Compound	Symmetry	System	Method	Remark	Result
ZnGaInO4	P2/m, no. 10	Al_Zn–N_O, Ga and Zn ordered in rows, charge +1, spin 1/2, on the O site with 2 Ga and 2 Zn at a mean 2.03 Å, about Cs symmetry, nucleus: Al with 4 O at 1.79 to 2.22 Å and 1 N at 1.91 Å, part of the defect, 1.91 Å from the atom with the most spin	PBEsol on HSE06 geometries	the isotropic part lacks core polarization	²⁷Al Fermi contact coupling A_iso -28.8 MHz; b(²⁷Al) = (A∥ − A_iso)/2 0.85 MHz
CH4 adsorbed on α-cristobalite SiO2(101) with 4.9 single silanols per nm²	-	coverage 0.61 per nm², intact	ωB97M-V//r2SCAN+rVV10	the same calculation in r2SCAN+rVV10 missed its lab check	E_ads (negative for stable adsorption) -0.17 eV
baddeleyite-type HfO2	-	N_O, on the O site with 3 Hf neighbours at a mean 2.08 Å, net spin 0 μB at charge +5 and 1 μB at charge +4	DD-r2SCAN	it has rearranged away from the named sites; an unsure charge correction; the host also self-traps holes; such values missed their lab check	vertical valence-band-to-defect transition energy, initial charge +5 2.31 eV
Si	Fd-3m	under a constant hydrostatic tension of 2 GPa, in tension along [100], other stresses relaxed, stress and strain counted from the hydrostatic state	PBEsol	-	tensile Cauchy stress σ at a strain of 1% 1.19 GPa; tensile Cauchy stress σ at a strain of 2.5% 3.06 GPa; tensile Cauchy stress σ at a strain of 5% 6.23 GPa; tensile Cauchy stress σ at a strain of 7.5% 9.44 GPa; tensile Cauchy stress σ at a strain of 10% 12.6 GPa; tensile Cauchy stress σ at a strain of 12.5% 15.7 GPa
clean Ru(0001)	-	C atom (bonded to 3 H and N; one of 4 alike) of intact adsorbed Hf(NEtMe)4, coverage 0.63 per nm²	RPBE ΔSCF on r2SCAN+rVV10 geometries	not checked against measurements	core-level C 1s binding-energy shift (relative to C bonded to 3 H and N in gaseous Hf(NEtMe)4, after adding the adsorbate-free surface's work function) -0.64 eV
otherwise clean Si(001)-2×1, with its top layer of Ge	-	reaction CH(CH3)2* → H* + C3H6(g) (β-hydride elimination; the group's β H atom goes to a surface Ge atom that is two bonds from its site) at the two atoms of one dimer (Ge-CH(CH3)2 and Ge-H), 2.36 nm² cell	r2SCAN+rVV10	its k-points omit Γ, so the gap may be too wide	calculated thin-slab Eg including surface states prior to reaction 0.90 eV; calculated electronic gap of the thin slab model with its surface states in the TS structure 0.81 eV
Ti at the Σ5 (210)[001] symmetric tilt grain boundary in fcc Cu	-	substituting for Cu, 1.17 solute atoms per nm²	r2SCAN	the solute changed the boundary's structure	shortest titanium-copper distance 2.51 Å; net atomic charge of the Ti solute from Bader analysis 1.44 e; additional expansion perpendicular to the boundary plane vs. the clean boundary 0.00 Å
reaction cyclo[C(CH2CH3)CH2CH2CHCH]* → EtCpH* + H* on Co(0001)	-	EtCpH: 1-ethylcyclopentadiene	optB88-vdW//rev-vdW-DF2	not checked against measurements	ΔE_rxn (species adsorbed separately) -0.28 eV
β-Si3N4	-	substitutional vanadium on the silicon site, net spin 0 μB at charge +1 and 1 μB at charge 0	HISS	such values missed their lab check	luminescence band width at 0 K for capture of an electron by the defect with charge +1 0.67 eV
bixbyite In2O3	Ia-3	vanadium (V, which isn't a vacancy) on In's site, charge +2, on the In site with 6 O at 2.13 to 2.23 Å	r2SCAN	-	average partial charge from Bader analysis of 4 oxygen atoms 1.8 Å away from the defect center -1.14 e; average partial charge from Bader analysis of 2 oxygen atoms 2.3 Å away from the defect center -1.25 e; average partial charge from Bader analysis of 4 indium atoms 3.4 Å away from the defect center 1.93 e; average partial charge from Bader analysis of 2 indium atoms 3.5 Å away from the defect center 1.93 e; average partial charge from Bader analysis of 5 indium atoms 3.8 Å away from the defect center 1.93 e
gas-phase dissociative ionization e⁻ + Se(NH2)(NEtMe) → Se(NH2) + NEtMe⁺ (rearranged) + 2 e⁻	-	-	CCSD(T)//ωB97X-D3(BJ)	not checked against measurements	thermodynamic threshold energy at 0 K 7.24 eV
clean Mo(110)	-	reaction SiH3(NiPr2) → SiH2(NiPr2)* + H* (SiH3(NiPr2) = (diisopropylamino)silane) at a full inhibitor layer of butanethiol (bound by BuSH → C4H9S* + ½ H2; 5.9 per nm²), less one molecule per cell,, 1.54 nm² cell	r2SCAN+rVV10	not checked against measurements; the top may be a constrained point on the way into the layer	transition-state level, with the zero of energy at the separated reactants 0.70 eV